DFT results

At the LDA level, Ni3Au in Pm-3m shows a density of states within about 0.2 eV of the Fermi level of 1.704 states/eV per atom, a mean Fermi velocity of 2.170 10⁵ m/s, a spin polarisation near the Fermi level of -73.81 % and a largest spin moment on one atom of 0.496 μB. According to PBEsol, Ti3Co3Si2Ge in P-6 (biaxially strained by +1% in the (0001) plane) has a density of states within about 0.2 eV of the Fermi level of 0.844 states/eV per atom, a spin polarisation near the Fermi level of 4.55 %, a largest spin moment on one atom of 0.158 μB, an energy relative to the unstrained cell of 2.154 meV/atom and a mean in-plane stress, positive in tension of 2.545 GPa.